a-SiO2 with 2.1 OSiMe3/nm² and 2.1 OH/nm², etch step (*O)3Si(OSi(CH3)3) + HF(g) + NH3(g) → (*O)3SiF + NH3(g) + Si(CH3)3(OH)(g) (HF replacing OSi(CH3)3, with NH3 as the proton's relay), Si center with Si-O distances of 1.59, 1.61, 1.65 and 1.65 Å before reaction, 1.59 Å bond cleaved, 1.45 nm² simulation cell / r2SCAN+rVV10 (remark: one patch of a glass that a learned potential made; one site of one small amorphous model) / length of the new Si-F bond in the product: 1.58 Å